Computed values

## HfS [I41md]
RPA@r2SCAN results
energy per atom referenced to the P-6m2 structure: 27.96 meV per atom

## HfTe [I41md]
SCAN results
energy per atom referenced to the P-6m2 structure: 23.87 meV per atom

## CaY3 [Pmm2]
HISS results
remark: doubtful: it includes the strain energy of another functional's geometry
energy per atom referenced to the P-6m2 structure: 84.36 meV per atom

## ZrSe [P6$_3$mc]
r2SCAN-L results
energy per atom referenced to the P-6m2 structure: 532.3 meV per atom

## ordered Zr$_{0.5}$Ti$_{0.5}$N [R-3m]
HSE06 results
remark: doubtful: it includes the strain energy of another functional's geometry
energy per atom referenced to the P-6m2 structure: -77.36 meV per atom

## RuB [Immm]
HSE06 results
remark: doubtful: it includes the strain energy of another functional's geometry
energy per atom referenced to the P-6m2 structure: 21.14 meV per atom

## ZrTe [P6$_3$mc]
LDA results
energy per atom referenced to the P-6m2 structure: 634.6 meV per atom

## HfSe [P6$_3$/mmc]
SevenNet-l3i5 (machine-learned potential) results
energy per atom referenced to the P-6m2 structure: 61.99 meV per atom